Calculations on Sn-site W (W_Sn) in Pt1 Se4 Sn1 [P3̄m1] (1 out of 4) with optB88-vdW yield a substitutional energy of 0.06 eV.